Calculated properties

optB88-vdW//rev-vdW-DF2 gives the surface reaction RuCl2(CO)3(ads) + O(ads) → RuCl2(CO)2(ads) + CO2(ads) on Ru(0001) (remark: the same calculation in rev-vdW-DF2 missed its lab check; the saddle is only one stage's, and another may be higher; DFT didn't follow the whole path; further bonds break past the saddle) an activation barrier from the separately adsorbed reactants of 1.72 eV.
r2SCAN+rVV10//rev-vdW-DF2 predicts that the surface reaction MoO2Cl2(ads) + Si(ads) → MoO2Cl(ads) + SiCl(ads) on Mo(111) (remark: the same calculation in rev-vdW-DF2 missed its lab check; the top lies below the separated reactants or products) has an activation barrier from the separately adsorbed reactants of 0.63 eV.